At the MACE-MPA-0 (machine-learned potential) level, Zn on the Cu site ($\mathrm{Zn_{Cu}}$) (next to 3 In and 6 Y) in YCuIn (space group P31m) (substituted fraction x = 1/9) shows a substitution energy of -0.07 eV.
According to GGA-PBEsol, Sb substituting for Sn in Ta5VSn2 (space group P-4m2) (1 in 8) has a substitution energy of -0.32 eV.
At the GAM level, Ni on the Cu site ($\mathrm{Ni_{Cu}}$) (site 2 of 2) in CuBiO$_{2}$ (space group P-1) (substituted fraction x = 1/6) (remark: doubtful: it includes the strain energy of another functional's geometry) shows a substitution energy of 0.72 eV.
According to r²SCAN-L, P on the Se site ($\mathrm{P_{Se}}$) in ordered Mg$_{0.75}$Cd$_{0.25}$Se (space group P-43m) (substituted fraction x = 1/16) (remark: doubtful: it includes the strain energy of another functional's geometry) has a substitution energy of 2.93 eV.